DFT results

[HSE06] chalcopyrite AgAlSe2, antimony dopant on a selenium site, 1 of 16 replaced: lattice constant a = 6.034 Å, lattice constant c = 11.06 Å, mean distance from the doped site to its 4 nearest neighbours = 2.673 Å, change in volume per atom = 1.494 %
[r²SCAN] Pb2Si5Ge3O18 [Pm]: density = 4.977 g/cm³, mean distance to the nearest neighbour = 1.735 Å, lattice constant a = 6.431 Å, lattice constant b = 9.616 Å, lattice constant c = 6.529 Å, β of the conventional cell = 118.8 °
[rVV10+SOC] NpO2F2 [R-3m] (remark: doubtful: differences from other cells or methods may come from unequal k-meshes, smearings or other settings): net magnetic moment = 0.2 μB per atom
[PET-OMat-S (machine-learned potential)] DyAu2Al2 [P4/nmm]: elastic constant C44 = 35.43 GPa, Poisson's ratio (Hill average) = 0.387, longitudinal speed of sound in a polycrystal = 3.594 km/s, transverse speed of sound in a polycrystal = 1.541 km/s, elastic Debye temperature = 191.8 K
[r²SCAN] Pd9Au2Zn [P4/mmm]: density of states within about 0.4 eV of the Fermi level = 0.996 states/eV per atom
[MS0] NaAcTe2, (11-20)-oriented film, parent-cubic {110} orientation, with a thickness of about 9 Å: calculated smallest direct gap = 2.065 eV
[WC] Ni3Pd3AgBi [Amm2] (remark: doubtful: it includes the strain energy of another functional's geometry): energy of mixing from Pd6AgBi and Ni6AgBi in the P4/mmm structure = 33.22 meV/atom
[AM05] YInGaN3, (100)-oriented film, approximately 11 Å thick, indexed in the ordered unit cell, with Sb on the outermost N sites: ionization potential = 4.0 eV